Computed values

- Ti2AlC (P63/mmc), N trapped at a vacancy of C, N next to 6 Ti: r2SCAN meta-GGA nearest N–Ti separation 2.09 Å, distance from N to the nearest ideal C lattice site (vacant) 0.00 Å